First-principles data

With optB86b-vdW on r2SCAN geometries, we obtain for Sn on Si's site in Mo3Si (Pm-3n) (rich limits set by the pure elements or spontaneous vacancies, ignoring other compounds) (remark: not checked against measurements) a defect formation energy of dissolved Sn, Mo-rich chemical potentials, bulk Sn reference of 0.50 eV and a defect formation energy of dissolved Sn, Si-rich chemical potentials, bulk Sn reference of 1.72 eV.
With optB86b-vdW on r2SCAN geometries, we obtain for Mn replacing B in hexagonal TiB2 (P6/mmm, hexagonal) (remark: not checked against measurements; may not be converged with the cell's size) a heat of solution of manganese (references: bulk Mn and bulk B) of 5.87 eV.